DFT results

| Crystal | Case | Functional | Remark | Quadrupole interaction constant C_Q of the ⁷¹Ga nucleus [MHz] |
|---|---|---|---|---|
| amorphous InGaZnO4 (cooled at 3 K/ps) | Ga atom (bonded to 5 O; 3.89 Å from the defect) at an O vacancy (charge +2; the missing O was bonded to 1 In, 1 Ga and 2 Zn; nearest metals Ga at 1.9 Å, In at 2.1 Å, Zn at 2.5 Å, Zn at 2.5 Å and In at 3.7 Å) | HSE06 on r2SCAN geometries | such values missed their lab check; a learned potential made the glass | 22.2 |